compound, space group, system, functional, remark, result
ordered Ba0.5Sr0.25Ca0.25, P4mm, -, DFT (r2SCAN), -, DOS near EF (about ±0.2 eV) 1.166 states/eV per atom; average Fermi velocity 2.195 10⁵ m/s; direction-averaged Drude plasma frequency 1.668 eV; in-plane Drude plasma frequency 1.734 eV; direction-averaged resistivity scaling figure of merit (ρ0λ) 55.14 10⁻¹⁶ Ω m²; in-plane ρ0 × λ (⊥ c) 51.49 10⁻¹⁶ Ω m²
AuPt, P6_3/mmc, -, hybrid DFT (HSE06), -, DOS near EF (about ±0.2 eV) 0.380 states/eV per atom; average Fermi velocity 9.167 10⁵ m/s
Au3Cu5, Cmmm, at a pressure of 3 GPa, r²SCAN+SOC, -, DOS near EF (about ±0.2 eV) 0.281 states/eV per atom
AsB2In2N3, Pmm2, -, hybrid DFT (HSE06), -, DOS near EF (about ±0.2 eV) 0.168 states/eV per atom
Ga2Mg6Pt, P-62m, -, optB88-vdW, -, DOS near EF (about ±0.2 eV) 0.335 states/eV per atom
Cu2FeIn4, I4/mmm, -, DFT-LDA, "not the ground state; doubtful: the run may have ended in a false, metastable or unconverged electronic or spin state", DOS near EF (about ±0.2 eV) 0.781 states/eV per atom; maximum local spin moment 0.000 μ_B
AlNiP, P6_3/mmc, lattice parameters set to MgNiP values, MS-B86bl, -, DOS near EF (about ±0.2 eV) 0.523 states/eV per atom; maximum local spin moment 0.000 μ_B
Au2InNi, P4/mmm, -, DFT-LDA, -, DOS near EF (about ±0.2 eV) 0.554 states/eV per atom; average Fermi velocity 5.339 10⁵ m/s
AlGe, Cm, -, hybrid DFT (HSE06), -, DOS near EF (about ±0.2 eV) 0.180 states/eV per atom; average Fermi velocity 11.79 10⁵ m/s
ordered Hf0.75Zr0.25N, Pmm2, -, hybrid DFT (HSE06), -, DOS near EF (about ±0.2 eV) 0.183 states/eV per atom
Fe4MgZr, F-43m, -, MS0, -, DOS near EF (about ±0.2 eV) 0.794 states/eV per atom; near-EF spin polarization -37.29 %; maximum local spin moment 1.926 μ_B
InOSc2, R-3m, -, r²SCAN+D3(BJ)-ATM, -, "DOS near EF (about ±0.2 eV) 0.291 states/eV per atom; average Fermi velocity 5.456 10⁵ m/s; direction-averaged Drude plasma frequency 3.985 eV; in-plane Drude plasma frequency 4.661 eV; ħω_p,c 2.043 eV; direction-averaged resistivity scaling figure of merit (ρ0λ) 19.46 10⁻¹⁶ Ω m²"
Al2AsGaN2, P3m1, -, MS-B86bl, -, DOS near EF (about ±0.2 eV) 0.155 states/eV per atom
CoRuSc2, P4/mmm, -, DFT (r2SCAN), -, "DOS near EF (about ±0.2 eV) 0.474 states/eV per atom; average Fermi velocity 5.113 10⁵ m/s; direction-averaged Drude plasma frequency 5.408 eV; in-plane Drude plasma frequency 5.391 eV; ħω_p,c 5.442 eV; direction-averaged resistivity scaling figure of merit (ρ0λ) 11.48 10⁻¹⁶ Ω m²"
CdNbNi6, P4/mmm, -, DFT-LDA, -, DOS near EF (about ±0.2 eV) 0.807 states/eV per atom
Lu2AgSn, Fm-3m, -, hybrid DFT (HSE06), -, DOS near EF (about ±0.2 eV) 0.613 states/eV per atom; average Fermi velocity 4.714 10⁵ m/s
Ga3Ge2RuSc3, P-62m, -, DFT (PBEsol), -, DOS near EF (about ±0.2 eV) 0.299 states/eV per atom; arithmetic mean of the Voigt and Reuss shear moduli 67.23 GPa; E_Hill 167.7 GPa; C11 180.2 GPa; C12 57.58 GPa; C13 82.28 GPa
NbIrZn, P-6m2, -, DFT (r2SCAN), -, "DOS near EF (about ±0.2 eV) 0.618 states/eV per atom; average Fermi velocity 4.842 10⁵ m/s; direction-averaged Drude plasma frequency 5.588 eV; in-plane Drude plasma frequency 5.212 eV; ħω_p,c 6.275 eV; direction-averaged resistivity scaling figure of merit (ρ0λ) 9.206 10⁻¹⁶ Ω m²"
PtSe, R3m, biaxially strained by +3% in the (0001) plane, r²SCAN+SOC, -, "DOS near EF (about ±0.2 eV) 0.469 states/eV per atom; ΔE vs. the undeformed cell 18.34 meV/atom; average in-plane normal stress (+ tensile, − compressive) 4.786 GPa"
FePb2, P4_2/mnm, -, DFT (PBEsol), not the ground state, DOS near EF (about ±0.2 eV) 0.996 states/eV per atom; near-EF spin polarization -48.46 %; arithmetic mean of the Voigt and Reuss shear moduli 34.48 GPa; E_Hill 77.14 GPa; maximum local spin moment 1.302 μ_B; Hill-averaged Poisson ratio 0.118
Co2MoRu3, P-6m2, -, DFT (r2SCAN), -, DOS near EF (about ±0.2 eV) 1.021 states/eV per atom; near-EF spin polarization -1.06 %; maximum local spin moment 1.766 μ_B
RuTa3, Fm-3m, -, LAK, -, DOS near EF (about ±0.2 eV) 0.664 states/eV per atom; average Fermi velocity 4.637 10⁵ m/s
Ni2PdSn, P4/mmm, -, SCAN+rVV10, "doubtful: the average over energy may be far from the value at the Fermi level itself, and can even change the other way", DOS near EF (about ±0.2 eV) 0.563 states/eV per atom
AgCu5, P-6m2, -, DFT (PBEsol), doubtful, DOS near EF (about ±0.2 eV) 0.319 states/eV per atom